{"compound": "SrPdAl", "space_group": "#189", "method": "AM05", "E_f [eV atom⁻¹]": -0.51}
{"compound": "ZrSnSe4", "space_group": "#10", "method": "r2SCAN+D3(BJ)", "E_f [eV atom⁻¹]": -0.95}
{"compound": "Tl2PdF3Cl", "space_group": "#38", "method": "r²SCAN", "E_f [eV atom⁻¹]": -1.55}
{"compound": "Ni7Pd9", "space_group": "I4/mmm", "method": "MACE-MPA-0 (machine-learned potential)", "E_f [eV atom⁻¹]": 0.03}
{"compound": "Hf2PtS6", "space_group": "#164", "method": "r2SCAN+D3(BJ)", "E_f [eV atom⁻¹]": -1.43}
{"compound": "FeNi2Ga", "space_group": "#123", "method": "HSE", "remark": "doubtful: it includes the strain energy of another functional's geometry", "E_f [eV atom⁻¹]": -0.27}
{"compound": "Mg2MnPN4", "space_group": "#42", "method": "GGA-PBEsol", "E_f [eV atom⁻¹]": -0.70}
{"compound": "K2NiF4-type Sr2SnO4", "space_group": "#139", "method": "revTPSS", "E_f [eV atom⁻¹]": -2.50}
{"compound": "Pt2Cu2Al", "space_group": "#166", "method": "HSE", "E_f [eV atom⁻¹]": -0.17}
{"compound": "Mg2SiO4", "space_group": "#139", "method": "GGA-PBEsol", "E_f [eV atom⁻¹]": -2.60, "expt.": "Mg2SiO4 (Pnma): formation enthalpy = -520.02 kcal/mol (298.15 K)"}
{"compound": "Ca2Co2Cu", "space_group": "#71", "method": "GGA-PBEsol", "E_f [eV atom⁻¹]": 0.12}
{"compound": "MoRuIrO6", "space_group": "#164", "system": "ordering with P-3m1 symmetry, 0% of pairs unlike", "method": "LDA", "remark": "doubtful: it includes the strain energy of another functional's geometry", "E_f [eV atom⁻¹]": -1.43}